Calculated properties

cubic CoAl in #221, site-exchange disorder, long-range order parameter S = 0.00 (S = 1 fully ordered, S = 0 fully random), ferromagnetic starting moments | r²SCAN on PBEsol geometries (remark: the lattice partly rebuilt itself on relaxing; a cell changed shape, which a film might not allow; this functional tends to overestimate metals' moments) | Fermi-level DOS per atom 0.55 states/(eV atom) | total energy per atom referenced to the perfect lattice 0.369 eV atom⁻¹
gaseous ZnMe(CH2SiMe3), name: methyl(trimethylsilylmethyl)zinc | binary-encounter-Bethe (BEB) theory on G0W0 levels//ωB97X-D3(BJ) (remark: not checked against measurements) | k$_{ion}$ (Maxwellian electrons, k$_{BT}$ = 2 eV) 5.7e-16 m³/s | k$_{ion}$ (Maxwellian electrons, k$_{BT}$ = 3 eV) 4.7e-15 m³/s | k$_{ion}$ (Maxwellian electrons, k$_{BT}$ = 5 eV) 3.1e-14 m³/s | k$_{ion}$ (Maxwellian electrons, k$_{BT}$ = 10 eV) 1.6e-13 m³/s
Mg interface diffusion at the Cu(111) ∥ TaN(0001) CSL interface (WC-type TaN, Ta termination), lattices matched 4:3 by surface cells, in-plane rotation 30°, TaN lattice strained to fit by -0.6% and -0.6% | RPBE (remark: the same calculation in r2SCAN missed its lab check; an idealized interface) | E(substitutional Mg) − E(most stable Mg state there) 0.00 eV | ΔE(Mg_Cu–V_Cu) vs. the lowest-energy Mg configuration there 0.23 eV
GaN, complex of substitutional Cd on the Ga site and substitutional B on the Ga site, charge 0, spin 1/2, about C1 symmetry, nucleus: Ga with 4 N at 1.93 to 2.00 Å, 4.39 Å from the atom with the most spin | HSE | ⁶⁹Ga nuclear quadrupole coupling eQV_zz/h 11.0 MHz | nuclear quadrupole coupling asymmetry η 0.66 | net spin within the atom's Voronoi cell 0.010 electrons | atomic s spin population ρ$_{s}$ (PAW sphere) 0.001 electrons | p contribution to the site's PAW-sphere spin magnetisation 0.010 electrons | d-orbital spin population in the atom's PAW sphere 0.002 electrons
oxygen interstitial close to the amorphous Al$_{2}$O$_{3}$/amorphous SiO$_{2}$ interface, interface 1, 3.4 Å into a-Al$_{2}$O$_{3}$, charge +1: bonded to 1 O + 1 Si, charge -2: bonded to 2 Si | r²SCAN (remark: one site in one model; one charge is only metastable; the defect moves or rebonds away from this site; its depth differs with its charge; the same calculation in HSE06 missed its lab check) | ε(+1/0) − E$_{VBM}$, a-Al$_{2}$O$_{3}$ -0.04 eV
normal-density amorphous SiO$_{2}$ generated by bond switching, one NO molecule | r²SCAN on r²SCAN+rVV10 geometries (remark: not checked against measurements; the glass is a bond-switching model; the search can miss sites where the gas takes an electron or reacts; in some cells one of the path's saddles is unconfirmed, so the barrier may be too low) | activation energy for permeation, from the gas phase to the top of the easiest path through the glass (median of 5 cells) 0.64 eV | energy barrier for diffusion along the easiest path through the glass (highest point minus lowest-energy site, median of 5 supercells) 0.76 eV
VN in P-6m2, In on N's site | r²SCAN (remark: a structure wasn't relaxed in its final electronic state) | Bader charge on In -0.09 e | μ(In) 0.2 μB | V$_{rel}$ 19.4 Å3 | minimum In-V distance 2.31 Å | minimum In-N distance 2.67 Å
tungstenite (WS$_{2}$) in #194, complex of substitutional Ta on the W site and substitutional N on the S site, 2H polytype, at the measured lattice, charge 0, Cs symmetry, local vibrational mode: the 2nd highest of 4, mainly a stretch of Ta-N | GGA-PBEsol | harmonic vibrational frequency 600 1/cm
aqueous reaction of the HF$_{2}$⁻ ion with SnF$_{3}$-NHSn(OH)$_{3}$ (a model cluster for the oxidised surface of tin nitride) that breaks the Sn–N bond, 3 extra explicit H2O, [etchant] = 1 M, incoming ligand coordinates to the metal first | PBE0-D3(BJ)/SMD//B3LYP-D4 (remark: this method missed its lab check; includes the metal's uptake of water; the metal may hold too few waters; forms with a further bridge, which can be much lower, were left out) | G(reactant complex) − G(separated reactants) at 25 °C -149.6 kJ mol⁻¹ | Gibbs free energy of the first transition state (Sn-F bond formation and H transfer) relative to the separated reactants at 25 °C -115.2 kJ mol⁻¹ | G(first intermediate) − G(separated reactants) at 25 °C (intermediate with the bond intact and a new non-water group on the metal) -189.8 kJ mol⁻¹ | Gibbs energy of the second transition state relative to the separated reactants (Sn-F forms, Sn-O breaks and H transfer, 25 °C) -114.0 kJ/mol | ΔG of the second intermediate vs. separated reactants (bond intact, new ligand other than H2O on the metal, 25 °C) -208.2 kJ mol⁻¹ | Gibbs energy of the third transition state relative to the separated reactants (Sn-O forms, Sn-N breaks and H transfer, 25 °C) -90.3 kJ/mol
polar orthorhombic (Pca21) Hf0.25Zr0.75O2 with La on 12.5% of the cation sites and compensating vacancies on 3.12% of the O sites, stress-free, one quasi-random Zr21Hf7La4O62 cell | HSE (remark: not checked against measurements; the polar phase is strongly distorted) | one third of the trace of the optical dielectric tensor 4.52
cubic Ru in #225, relaxed [100] tensile loading at a fixed hydrostatic pressure of 4 GPa, with the pressurized crystal as the stress and strain reference | r²SCAN (remark: not checked against measurements; approximate; only a few wavevectors were tested) | true stress at the onset of the first instability (soft phonon mode) 24.6 GPa | engineering strain at which the crystal first becomes unstable in tension 7.3 %
clean Ag(111) single-crystal surface, ordered monolayer of the amine C18H39N (R-NH2 → RNH2*, R = octadecyl), 3.97 molecules per square nanometre, with 2 in the computational cell | rev-vdW-DF2 (remark: not every molecule is bonded to the surface) | number of tail bonds in the gauche conformation 0 per cell | number of adsorbate–surface bonds averaged over the molecules 0.5 per molecule | N(molecule)–Ag(surface) bond length 2.40 Å
the gas-phase ion-pair formation e⁻ + NiF(iPr-amd) → Ni(iPr-amd)⁺ + F⁻ + e⁻, iPr-amd: N,N'-diisopropylacetamidinato | r²SCAN-D4//ωB97X-D3(BJ) (remark: not checked against measurements) | thermodynamic energy threshold E$_{thr}$ at 0 K 7.95 eV
cubic CaF$_{2}$, Br interstitial, in the lowest-energy configuration along its migration path | GGA-PBEsol (remark: not checked against measurements) | P$_{min}$ (q = -1, E$_{F}$ at VBM), lowest principal value of the elastic dipole tensor P$_{ij}$ (P > 0 for expansion) 16.3 eV | middle eigenvalue of the elastic dipole tensor, charge state -1, E$_{F}$ at the valence band maximum (positive for lattice expansion) 18.4 eV | maximum eigenvalue of the elastic dipole tensor P$_{ij}$ for q = -1 and E$_{F}$ = E$_{VBM}$ (positive = expansive) 26.2 eV
rutile SnO2 in P42/mnm, Ni on Sn's site, charge +1, spin 1/2, about C2v symmetry, nucleus: Ni with 6 O at 1.85 to 1.93 Å, part of the defect, 1.93 Å from the atom with the most spin | HSE (remark: transition-metal guests' couplings missed their lab check) | nickel-61 hyperfine coupling tensor eigenvalue closest to zero 12.9 MHz | intermediate-magnitude principal value of the ⁶¹Ni hyperfine tensor 13.2 MHz | largest-magnitude principal value of the ⁶¹Ni hyperfine tensor 18.0 MHz | core-polarization contribution to the ⁶¹Ni isotropic hyperfine coupling constant -2.04 MHz
transport of a substitutional Zn atom with an accompanying vacancy on the Al sublattice along the Σ3 (111)[1$\bar{1}$0] symmetric tilt grain boundary of CsCl-prototype IrAl | RPBE (remark: not checked against measurements) | segregation energy relative to the same defect in bulk IrAl (negative = favourable) 1.72 eV